Computed values

When K₂HgSiSe₄ (space group No. 121) is calculated with mBJ, the directionally averaged hole effective mass (harmonic mean) is 1.426 mₑ.
We ran LDA on Mg2CdSn2Te5 (space group R3m) (remark: doubtful: the gap is so narrow that the bands may be inverted) and found that its directionally averaged hole effective mass (harmonic mean) is 0.721 mₑ.
We ran MGGAC on ordered Sr₀.₅Ca₀.₅Al₂O₄ (space group No. 216) and found that its directionally averaged hole effective mass (harmonic mean) is 2.603 mₑ.
We ran r²SCAN on Ca2SbBr (space group P4/mmm) and found that its directionally averaged hole effective mass (harmonic mean) is 0.168 mₑ.
We ran PBEsol on CsZnSb (space group No. 187) and found that its directionally averaged hole effective mass (harmonic mean) is 0.110 mₑ, its Voigt–Reuss–Hill shear modulus is 17.46 GPa, its Hill-averaged Young's modulus is 43.03 GPa, its elastic constant C11 is 71.19 GPa and its elastic constant C12 is 23.84 GPa.
We ran PBEsol on KBa₂BiO₅ (space group No. 71) (remark: doubtful) and found that its directionally averaged hole effective mass (harmonic mean) is 1.766 mₑ.
We ran r²SCAN on Ga₄GeSb₂Se (space group No. 121) and found that its directionally averaged hole effective mass (harmonic mean) is 0.070 mₑ.
We ran AM05 on MgHfO3 (space group R-3) (remark: doubtful) and found that its directionally averaged hole effective mass (harmonic mean) is 2.118 mₑ.
When Li₂LaScTe₄ (space group No. 10) is calculated with r²SCAN, the directionally averaged hole effective mass (harmonic mean) is 0.516 mₑ.
We ran r2SCAN+D3(BJ)-ATM on ordered Mg₂Sn₀.₅Si₀.₅O₄ (space group No. 82) (remark: doubtful) and found that its directionally averaged hole effective mass (harmonic mean) is 3.533 mₑ.
When Zn3Pb3Se5Te (space group P3m1) is calculated with PBEsol, the directionally averaged hole effective mass (harmonic mean) is 0.451 mₑ.
We ran HLE17 on Mg2Cd2ZnS5 (space group Imm2) and found that its directionally averaged hole effective mass (harmonic mean) is 0.778 mₑ.
When ordered ZnS₀.₂Se₀.₆Te₀.₂ (space group No. 160) is calculated with r²SCAN, the directionally averaged hole effective mass (harmonic mean) is 0.320 mₑ.
When LiK2BiF6 (space group R-3) is calculated with WC (remark: doubtful), the directionally averaged hole effective mass (harmonic mean) is 3.382 mₑ.
When LiCuSe (space group No. 216) is calculated with mBJ, the directionally averaged hole effective mass (harmonic mean) is 0.576 mₑ.
We ran r²SCAN on Mg₂ScNbO₆ (space group No. 146) and found that its directionally averaged hole effective mass (harmonic mean) is 2.067 mₑ.
When AgZnAsSe₄ (space group No. 82) is calculated with PBEsol, the directionally averaged hole effective mass (harmonic mean) is 0.170 mₑ, the Voigt–Reuss–Hill shear modulus is 20.44 GPa, the Hill-averaged Young's modulus is 52.31 GPa, the elastic constant C11 is 55.40 GPa and the elastic constant C12 is 33.51 GPa.
We ran r²SCAN on AcScWO₆ (space group No. 149) and found that its directionally averaged hole effective mass (harmonic mean) is 0.981 mₑ.
We ran r²SCAN on NaIn₂Br₃ (space group No. 71) and found that its directionally averaged hole effective mass (harmonic mean) is 0.584 mₑ.
When ordered In₀.₂Al₀.₈Sb₀.₂As₀.₈ (space group No. 44) is calculated with MS-B86bl, the directionally averaged hole effective mass (harmonic mean) is 0.228 mₑ.
We ran r²SCAN on PbZnSeTe (space group No. 160) and found that its directionally averaged hole effective mass (harmonic mean) is 0.357 mₑ.
When ordered Cd₀.₅Zn₀.₅SnO₂ (space group No. 6) is calculated with r²SCAN, the directionally averaged hole effective mass (harmonic mean) is 0.689 mₑ.
When Cd2PbS3 (space group P63mc) is calculated with PBEsol (remark: doubtful), the directionally averaged hole effective mass (harmonic mean) is 0.780 mₑ.
We ran LDA on Sr2HfS4 (space group Pbam) and found that its directionally averaged hole effective mass (harmonic mean) is 0.584 mₑ.